With DFT-LDA, we obtain for Mg3Au2In in P4/mmm a lowest zone-center optical phonon frequency (negative if imaginary) of 53.88 cm-1.